First-principles data

crystal & space group & method & remark & energy of mixing from MgScCu2 and InScCu2 in the Fm-3m structure [meV/atom] \\
\hline
MgIn$_{2}$Sc$_{3}$Cu$_{6}$ & Immm & optB88-vdW & doubtful: it includes the strain energy of another functional's geometry & -0.020 \\